At the r²SCAN+rVV10 level, a freestanding (100)-oriented antipolar Pbca ZrO2 thin film with a thickness of 6 cation layers (indices for (a, b, c) = (10.1, 5.3, 5.1) Å, 2 NH3(ads) per 27 Å² on each side) (remark: not checked against measurements; the lowest empty level may be a vacuum state; sensitive to the arrangement of H; the k-mesh can miss a band edge) shows an electron affinity (mean of both faces) of 0.46 eV and a theoretical band gap (counting any surface states) of 4.20 eV.

According to BEEF-vdW on rescaled rev-vdW-DF2 geometries, subsurface F_i below the stepped Mo(321) surface (1.8 × 10¹⁴ F atoms/cm², most stable position down to a depth of 2.15 Å) (remark: the same calculation in rev-vdW-DF2 missed its lab check on pure metals; a host atom moved far off its site) has an absorption energy (F taken from gaseous HF minus ½ H2, negative if exothermic) of 3.58 eV and an energy relative to F on the surface of 5.51 eV.

According to HSE06, a near-interface Si_C defect in SiO2/4H-SiC(11-20) (4-fold Si-coordinated site in 4H-SiC, 3.7 Å away from interface 2) (remark: one site in one model; this method missed its lab check) has an isotropic Si-29 hyperfine coupling of the atom with the most spin (charge state +1) of -271.7 MHz.

According to r2SCAN, a Zn atom (bonded to 4 O at 1.88 to 1.98 Å) in InGaZnO4 (amorphous, low density, 5.24 g/cm³) (defect-free quenched configuration #4) (remark: such values missed their lab check; a learned potential made the glass) has a quadrupole coupling C_Q of ⁶⁷Zn of 19.4 MHz and a field-gradient asymmetry η of 0.51.

According to r2SCAN, Cu(111) under a methylated silica monolayer that faces it with 2 methyl groups and 2 hydroxyl groups per Si8O12 cell (model low-k dielectric) (remark: not checked against measurements; an idealized interface) has a work of adhesion of 0.068 J/m².

According to r²SCAN with HSE06 band edges, tin at the barium position (Sn_Ba) in tetragonal perovskite barium titanium oxide (remark: the perfect host is probably unstable at 0 K; a charge may not be stable; the host's gap is unsure) has a transition level above valence band (+2/+1) of 1.44 eV, a transition level below conduction band (+2/+1) of 1.86 eV, a transition level above valence band (+1/0) of 1.67 eV and a transition level below conduction band (+1/0) of 1.64 eV.

At the PBE0-D3(BJ)/SMD//B3LYP-D4 with 12 explicit outer waters level, the aqueous equilibrium [MoO4]²⁻ + C3H6O3 ⇌ [MoO3(C3H4O3)]²⁻ + H2O (ligand, in any protonation state: L-lactate) (remark: not checked against measurements, and ωB97M-V/SMD's mean absolute error on binding constants is 1.8 log units) shows a log10 of the equilibrium constant at 25 °C of 2.7.

According to r²SCAN ΔSCF on r²SCAN+rVV10 geometries, a Br atom (bonded to Al of the surface) of reacted SiBr4 (split into Br3Si (on Al and O) and Br (on Al)) on clean α-Al2O3(0001) (adsorption density 0.73 nm⁻²) (remark: not checked against measurements; other products may be lower) has a core-level Br 3d5/2 binding-energy shift (relative to Br bonded to Si in gaseous SiBr4) of -3.43 eV, an initial-state part of the Br 3d5/2 shift (relative to Br bonded to Si in gaseous SiBr4) of -2.85 eV and a final-state (screening) part of the Br 3d5/2 shift (relative to Br bonded to Si in gaseous SiBr4) of -0.58 eV.

According to PBE0-D3(BJ)//ωB97X-D3(BJ), dissociative ionization of gas-phase CHF=CH by electron impact to give H⁺ + CHFC + 2e⁻ (parent molecule: 2-fluorovinyl radical) (remark: not checked against measurements) has a thermochemical threshold energy at 0 K of 17.87 eV.

At the LAK on r²SCAN geometries level, an In atom (bonded to 4 O; to 5 O without the defect; 2.70 Å from the defect) at an O vacancy (charge +2; the missing O was bonded to 3 In and 1 Ga; nearest metals Ga at 2.1 Å, In at 2.5 Å, In at 2.5 Å, In at 2.7 Å and In at 3.3 Å) in amorphous In-Ga-Zn-O (In:Ga:Zn = 3:1:1) (remark: such values missed their lab check, which had only other elements; a learned potential made the glass) shows a quadrupole coupling C_Q of ¹¹⁵In of 260 MHz.

At the RPBE//rev-vdW-DF2 level, the reaction Ru(acac)2(CO)2* + O* → Ru(acac)2(CO)* + CO2* on Ru(10-15) (acac: acetylacetonate) (remark: this method puts whole depositions too far uphill) shows a reaction energy (each species adsorbed separately) of -1.28 eV.

According to CCSD(T)//PBE0-D3(BJ), the gas-phase reaction InCl2(NC4H8) → InCl2 + NC4H8 (NC4H8: pyrrolidino) (remark: not checked against measurements) has a bond dissociation enthalpy at 298 K of 232.9 kJ/mol.

At the HSE06 on r²SCAN+rVV10 geometries level, wurtzite-type GaN with scandium substituted on 16.7% of the cation sites (-2% biaxially strained (0001) film, disorder represented by a single Ga40Sc8N48 SQS, concerted polarization flip through the flat-layered hexagonal structure) shows a theoretical band gap (at the transition state) of 3.42 eV.

At the harmonic transition-state theory on optB88-vdW//rev-vdW-DF2 level, the reaction CH3C(CH)CH3* → CH3C(C)CH3* + H* on Al/Co-terminated CoAl(110) (remark: the same calculation in rev-vdW-DF2 missed its lab check on barriers) shows a log10 of the backward rate constant in s⁻¹ (300 °C, per site at unit coverages) of 5.8.

At the r²SCAN molecular dynamics level, the As primary knock-on atom (PKA) in gallium(III) arsenide in F-43m, no. 216 (144-atom simulation box at 0 K, individual trajectory at recoil energy 14.3 eV, 4 bonded Ga neighbours, impulse along [0.75 0.4 1] at 54° to the direction towards one of them, As atom 3.8 Å forward along the recoil axis and 1.3 Å off it) shows a distance of the struck atom from its site (at 60.43 fs) of 2.82 Å, a distance of the struck atom from its site (at 93.27 fs) of 3.56 Å, a distance of the struck atom from its site (at 139.82 fs) of 4.29 Å, a distance of the struck atom from its site (at 199.82 fs) of 4.69 Å, a distance of the struck atom from its site (at 304.82 fs) of 5.07 Å and a distance of the struck atom from its site (at 454.82 fs) of 4.33 Å.

At the ωB97M-V/SMD//B3LYP-D4 with 12 explicit outer waters and a learned potential's vibrations level, the aqueous conversion of [Sc(OH)(H2O)5]²⁺ (octahedral, singlet) to [Sc(OH)(H2O)7]²⁺ (dodecahedral, singlet) (atom balance closed with H2O(liq)) (remark: not checked against measurements; unsure by about 10 kJ/mol) shows a standard Gibbs energy change at 25 °C of 13.0 kJ/mol.

At the harmonic transition-state theory on rev-vdW-DF2 level, the loss of one H atom from adsorbed HCN to the Al/Ir-terminated IrAl(110) surface, leaving CN* and H* (remark: this method missed its lab check on barriers) shows a log10 of the forward rate constant in s⁻¹ (200 °C) of 4.8, a log10 of the forward rate constant in s⁻¹ (300 °C) of 6.3, a log10 of the forward rate constant in s⁻¹ (400 °C) of 7.4, a log10 of the backward rate constant in s⁻¹ (300 °C, per site at unit coverages) of 1.0 and a log10 of the reaction probability per collision from the gas (300 °C) of -0.2.

According to ωB97M-V//ωB97X-D3(BJ), gaseous SF2 (name: sulfur difluoride) (remark: not checked against measurements) has a vertical ionization energy of 10.25 eV and an anion vertical detachment energy of 3.25 eV.

According to r²SCAN-D4//ωB97X-D3(BJ), the gas-phase ion-pair formation e⁻ + Mo(MeCp) → Mo⁺ + MeCp⁻ + e⁻ (remark: not checked against measurements) has a thermochemical threshold energy at 0 K of 7.95 eV.

At the PBE0-D3(BJ)//ωB97X-D3(BJ) level, gas-phase dissociative electron capture by [CuBr]2 to give CuBr and the CuBr⁻ anion (remark: not checked against measurements) shows a thermochemical threshold energy at 0 K of 0.87 eV.

According to ωB97M(2)//PBE0-D3(BJ), the gas-phase reaction SiH3(NiPr2) → SiH2 + HNiPr2 (remark: not checked against measurements) has a reaction enthalpy at 298 K of 263.5 kJ/mol.

At the r²SCAN+rVV10 level, Ag_5 cluster adsorbed on Pt(111) (most stable configuration found, no reaction with the surface) (remark: this method missed its lab check; the program warned about an electronic state) shows a binding energy per atom against isolated adatoms (positive if bound) of 0.14 eV, an energy to detach one atom as an isolated adatom of 0.25 eV, an energy per atom relative to the bulk metal of -0.03 eV, a binding energy per atom against free atoms (positive if bound) of 3.20 eV and an energy to split into adsorbed clusters of 3 and 2 atoms of 0.41 eV.

At the ωB97X-D3(BJ) level, gaseous Te(SiMe3)Cl⁺ (doublet, cation of: chloro(trimethylsilyl)tellurium) shows a Te-Si distance of 2.613 Å, a Te-Cl distance of 2.260 Å and a Cl-Te-Si angle of 95 degrees.

At the HSE06 on r²SCAN geometries level, a Zn atom (bonded to 3 O and 1 H; to 4 O without the defect; 1.72 Å from the defect) at an O vacancy holding one H (charge +1; as H on metal; the missing O was bonded to 1 In, 1 Ga and 2 Zn; nearest metals Zn at 2.0 Å, Zn at 2.0 Å, In at 2.5 Å, Ga at 2.9 Å and Ga at 3.2 Å) in amorphous In-Ga-Zn-O (In:Ga:Zn = 3:1:2) (remark: such values missed their lab check; a learned potential made the glass) shows a quadrupole coupling C_Q of ⁶⁷Zn of -18.3 MHz.

At the r²SCAN+rVV10 level, polar orthorhombic ZrO2 (space group 29) with cation-site Ga at 6.25% and compensating O vacancies on 1.56% of the O sublattice ((111) film, +1% biaxial strain, Zr30Ga2O63 SQS cell, single domain, axis 1 = long axis, axis 3 ∥ P (fluorite reference)) (remark: not checked against measurements) shows an elastic constant C11 of 298 GPa, an elastic constant C22 of 368 GPa, an elastic constant C33 of 380 GPa, an elastic constant C23 of 125 GPa, an elastic constant C13 of 91 GPa and an elastic constant C12 of 114 GPa.

According to ωB97X-D3(BJ), the product complex of the gas-phase abstraction MoBr4 + H → MoBr3 + HBr (quartet) has a Mo-Br distance (bond that the reaction breaks) of 2.74 Å, a Mo-Br Mayer bond order (bond that the reaction breaks) of 0.39, a H-Br distance (bond that the reaction forms) of 1.43 Å and a H-Br Mayer bond order (bond that the reaction forms) of 0.94.

At the r²SCAN+rVV10 level, the reaction Al(CH3)3(g) → Al(CH3)2* + CH3* (dissociative adsorption; Al(CH3)2 goes to the P atom and CH3 to the In atom) at the two atoms of one dimer (bare In and bare P) on clean InP(001)-(2×4) in the mixed-dimer model (2.77 nm² slab cell) shows a length of the new Al-P bond in the product of 2.30 Å and a length of the new C-In bond in the product of 2.20 Å.

At the HSE06-D3(BJ)//r²SCAN+rVV10 level, the reaction SiH2Cl2(g) → SiHCl2* + H* (dissociative adsorption) at the two atoms of one dimer (bare Si and bare Si) on clean Si0.25Ge0.75(001)-(2×1) strained to Si (−3.0%) (2.36 nm² slab cell) (remark: not checked against measurements; one random arrangement of the alloy) shows an adsorption energy before reaction (negative if bound) of -0.53 eV and a reaction energy (from the separated reactants to the product) of -2.45 eV.

At the r²SCAN+rVV10 level, the reaction Si-O + H2O → Si-OH + H-O of one molecule with one Si-O bond in densified amorphous SiO2 (at one 1.61 Å bond picked as typical, with the attacked Si bonded to 4 O, and the leaving O to 2 Si at an angle of 143° to the bond, in the product) (remark: the glass is a bond-switching model) shows a Bader charge of the attacked Si of 3.26 e, a Bader charge of the leaving O of -1.44 e, a Bader charge of the molecule's O of -1.44 e and a Bader charge of the transferred H of 0.64 e.

At the r2SCAN level, Si at the Σ9 symmetric tilt grain boundary with [1-10] tilt axis and (221) habit plane in fcc Rh (solute at its minimum-energy site, area per solute 0.87 nm²) shows a shortest Si-Rh distance from the solute of 2.36 Å, a Bader charge of the Si solute of 0.87 e and a Voronoi volume of the Si solute of 12.7 Å³.

At the RPBE//rev-vdW-DF2 level, the reaction of adsorbed AlH3F with adsorbed TiF3 to give adsorbed TiHF3 and adsorbed AlH2F on Al-terminated γ-TiAl(110) (remark: this method puts whole depositions too far uphill; a bond is so stretched that an adsorbate may be little more than its pieces; may include the slab's own magnetism) shows a reaction energy (each species adsorbed separately) of -0.27 eV.

According to r²SCAN+rVV10, the reaction Si-F + H2O → Si-OH + HF of one molecule with one Si-F bond in FSG (SiOF) with 7 at.% F (modeled as Si36F8O68) (at one 1.58 Å bond picked for a low product, with the attacked Si bonded to 1 F and 3 O, and the leaving F to 1 Si, at the transition state) (remark: the glass is a bond-switching model) has an imaginary wavenumber with the rest of the glass held still of 531 cm-1, a distance from the attacked Si to the leaving F of 2.01 Å, a distance from the attacked Si to the molecule's O of 1.76 Å, a distance from the molecule's O to the transferred H of 1.15 Å and a distance from the leaving F to the transferred H of 1.22 Å.